First-principles data

HSE06 predicts that F at the O position adjacent to Y at the Zr position (F_O–Y_Zr) in zircon-type ZrSiO₄ (in its lowest form at each charge) (remark: not checked against measurements) has an Ω_rel at q = 0 of 8.3 Å³, a dE_f/dε for biaxial strain in the (001) plane, tension positive, q = 0 of -134 meV/%, a strain sensitivity of the defect formation energy under [100] uniaxial tensile stress, signed minimum over orientations (q = 0) of -80 meV/% and a dE_f/dε for uniaxial stress ∥ [100] (ε > 0 in tension, q = 0, max. over orientations) of -49 meV/%.

PBEsol gives the band of the Ti-O stretch of O bonded to two Al and Ti (mixed with the Al-O stretch of O bonded to two Al and Ti; one mode per cell) at the reacting site after the step O-SiMe3* + TiCl4 → O-TiCl3* + SiMe3Cl (earlier: SiMe3(NMe2) binds at O-H and loses NMe2 as HNMe2) on OH-terminated α-Al₂O₃(0001) with 15.3 bridging OH nm⁻² (1.4 nm² cell) (remark: the product may have lower forms) a d_avg of the bonds involved in the stretching mode of 1.820 Å.

ωB97M-V//r2SCAN+rVV10 gives the ligand transfer F* + HCOOH → HCOO* + HF, which hands HCOO to a top Sc atom (originally bonded to 5 F) on fivefold site of ScF₃(100) (1.62 nm² cell) (remark: not checked against measurements) an adsorption energy before reaction (negative if bound) of -1.82 eV, a ΔE_rxn (separated reactants → adsorbed products, before desorption) of -1.48 eV and a reaction energy from the separated reactants to the separated products, in the surface's lowest form found of -0.82 eV.

rev-vdW-DF2 predicts that HCOOH(ads) → HCOO(ads) + H(ads) on Mo(110) at a PF₃ precoverage of 3.6 nm⁻² (1.12 nm² cell) has a d(O–H) at the transition state for the bond being cleaved of 1.27 Å, a transition-state imaginary-mode wavenumber with immobile slab atoms, sign dropped of 1326 cm^-1, a net adsorbate charge at the transition state from Bader analysis of -1.06 e and a zero-point energy contribution to the forward activation barrier of -0.20 eV.

RPBE//rev-vdW-DF2 predicts that Al(acac)Cl₂ on the Al-terminated Ni₂Al₃(101̄1) slab (acac: acetylacetonate) (remark: the same calculation in rev-vdW-DF2 missed its lab check on binding energies) has a ΔG_ads (harmonic approximation, 200 °C, 10 Pa) of 0.49 eV, a ΔG_ads (harmonic approximation, 300 °C, 10 Pa) of 0.80 eV and a ΔG_ads (harmonic approximation, 400 °C, 10 Pa) of 1.11 eV.

HISS predicts that N_O near the a-Al₂O₃/a-In₃GaZn₂O₈ interface (2.4 Å into the amorphous In3GaZn2O8 from interface 1, at a site bonded to 2 Ga + 1 Zn, Fermi level at the VBM of amorphous In3GaZn2O8, against N2 molecules and O2 molecules) (remark: one site in one model; includes a wider rearrangement of the stack; not converged with the cell's size; its depth differs with its charge; not checked against measurements) has a defect formation energy E_f for q = +5 of -6.78 eV.

r2SCAN predicts that an In atom (bonded to 4 O; to 5 O without the defect; 2.71 Å from the defect) at an O vacancy (charge +2; the missing O was bonded to 2 In and 2 Ga; nearest metals Ga at 2.1 Å, In at 2.3 Å, Ga at 2.4 Å, In at 2.7 Å and Ga at 3.3 Å) in non-crystalline In–Ga–Zn oxide with [In]:[Ga]:[Zn] = 2:3:1 (remark: such values missed their lab check, which had only other elements; a learned potential made the glass) has a nuclear quadrupole interaction constant C_Q(¹¹⁵In) of 228 MHz and an EFG asymmetry parameter η of 0.10.

r2SCAN predicts that Ti at the Hf position (Ti_Hf) in HfZrO₄ (HZO) in No. 7 (net spin 2 μB at charge +2 and 1 μB at charge +1) (remark: the same atoms are lower as another defect; one charge would lose its carrier to a band; from an extrapolated curve; such values missed their lab check) has a Franck–Condon relaxation energy in charge state +2 after a vertical transition from charge state +1 of 0.84 eV and a S_HR in charge state +2, from the geometry of charge state +1 of 23.

r2SCAN on r2SCAN+rVV10 geometries predicts that a C atom (in CH3Al; bonded to 3 H and Al) of the adsorbed product of the step AlMe2* → AlMe* + Me* (earlier: AlMe3 monomer dissociates at its bond to Me) on clean Cu(111) surface (coverage 1.14 per nm²) (remark: the product may have lower forms) has a net Bader charge of the carbon atom in the ground state of -0.75 e.

PBEsol gives the band of the scissor of NH2 bonded to Hf (mixed with the scissor of NH2 bonded to Hf and Si; 2 modes per cell) at the reacting site after the step N-H* + N-Hf(NH2)3* → (N)2Hf(NH2)2* + NH3 (earlier: HfCl4 binds at N-H and loses Cl as HCl, then NH3 replaces the grafted group's Cl with NH2, releasing HCl (three times)) on β-Si3N4(0001) with 6.0 NH2 and 6.0 NH per nm² (1.5 nm² cell) (remark: not checked against measurements; the product may have lower forms) an IR intensity per cell with the field normal to the surface of 70 km/mol.

HSE06 predicts that Y at the La position adjacent to Zr at the La position (Y_La–Zr_La) in hexagonal lanthanum oxide in No. 164 (in its lowest form at each charge) (remark: not checked against measurements) has a P_min (q = -1, E_F at VBM), lowest principal value of the elastic dipole tensor P_ij (P > 0 for expansion) of -10.4 eV, an elastic dipole tensor, middle principal component, q = -1, E_F at VBM, positive if the defect expands the lattice of -3.1 eV and a largest eigenvalue of the defect force-dipole tensor at charge -1, with the Fermi level at the valence band edge (positive when the defect expands the lattice) of -1.6 eV.

DD-PBE0 on HSE06 geometries gives Co at the Si position (Co_Si) in Si₂N₂O (disilicon dinitride oxide) in No. 36 (charge -2, spin 3/2, about C1 symmetry, nucleus: N with 2 Si at 1.65 Å and 1 Co at 1.96 Å, 1.96 Å from the atom with the most spin, the higher in isotropic coupling's size of 2 such) an isotropic hyperfine parameter A_iso of ¹⁴N of 4.88 MHz, a ¹⁴N anisotropic hyperfine constant b (A∥ = a + 2b) of 0.80 MHz, a ¹⁴N NQCC of -1.26 MHz and a Voronoi spin population of the atom of 0.050 electrons.